Computed values

## Ca5Zn4In (space group P4/mmm)
r2SCAN results
wavelength at the reflectance minimum: 630 nm
R_min at the reflectivity dip: 49 %